| Compound | Symmetry | System | Theory | Remark | Substitution energy [eV] |
|---|---|---|---|---|---|
| tetragonal ordered Rb₀.₅Li₀.₅Br | P4/nmm, No. 129 | tellurium at the bromine position (Te_Br) (6-fold site), 1 in 16 | r2SCAN+D3(BJ) | doubtful: it includes the strain energy of another functional's geometry | 3.5 |
| MoIr3 | P63/mmc | Ti substituting for Mo, 1 in 6 | MACE-MPA-0 (machine-learned potential) | - | -1.2 |
| MoSi2-type Ti₂Pd | I4/mmm, No. 139 | manganese at the palladium position (Mn_Pd), 1 in 9 | MACE-MPA-0 (machine-learned potential) | - | 1.3 |
| A15 Nb₃Ge | - | lithium at the germanium position (Li_Ge), 1 in 8 | HSE06 | - | 3.1 |
| cubic BeTe | F-43m, No. 216 | chlorine at the tellurium position (Cl_Te), 1 in 27 | r2SCAN | doubtful | 1.4 |
| Zr10FeSb5 | C2 | Hf substituting for Zr (6-fold site), 1 in 20 | PBEsol | - | 0.3 |
| orthorhombic Al₃BP₃As | Pmm2, No. 25 | antimony at the arsenic position (Sb_As), 1 in 4 | PBEsol | - | 1.3 |
| monoclinic IrN₂ | P2₁/c, No. 14 | phosphorus at the nitrogen position (P_N) (site 1 of 2), 1 in 32 | r2SCAN | - | -0.4 |